First-principles data

Within DFT (r2SCAN), Rb3H3P2O8 (C2/m, monoclinic) is found to have an effective mass m_n* for electrons 14° away from [10−1] of 0.46 m0, an effective electron mass in the b direction of 0.49 m0 and an effective mass m_n* for electrons 7° away from [101] of 0.50 m0. Within r2SCAN+rVV10, LiGdPo2 (R-3m, rhombohedral) is found to have an ab-plane effective electron mass of 0.41 m0 and an effective electron mass in the c direction of 0.59 m0. Ag2CdBr2Cl2 (Pmn21) was studied in r2SCAN+rVV10, where its effective electron mass in the c direction equals 0.27 m0, its effective electron mass in the b direction equals 0.36 m0 and its electron effective mass m_e* along the a direction equals 0.43 m0. Within DFT (r2SCAN), Cu6TaVSe8 (P-4m2, tetragonal) is found to have an ab-plane effective electron mass of 1.8 m0 and an effective electron mass in the c direction of 1.6 m0. Within DFT (r2SCAN), BaCeAcN3 (P2_1/m, monoclinic) is found to have an effective electron mass in the b direction of 2.3 m0, an effective mass m_n* for electrons 8° away from [101] of 11 m0 and an effective mass m_n* for electrons 14° away from [10−1] of 27 m0. Within r2SCAN+rVV10, Ra2Cu2PuSe5 (C2/m) is found to have a m_e* at 10° from the ab-plane normal of 2.0 m0, a conduction-band effective mass at 10° from the a axis of 12 m0 and an effective electron mass in the b direction of 12 m0. Within DFT (r2SCAN), CdZn2S3 (Cc) is found to have an effective electron mass at 2° to the a* axis of 0.19 m0, an effective electron mass in the b direction of 0.19 m0 and an electron effective mass in a direction tilted 2 degrees from the c axis of 0.19 m0. Within DFT (r2SCAN), Sr2SnO2S2 (C2/m, monoclinic) is found to have an effective electron mass in the b direction of 0.43 m0, a m_e* at 5° from the ab-plane normal of 0.76 m0 and a conduction-band effective mass at 5° from the a axis of 1.8 m0.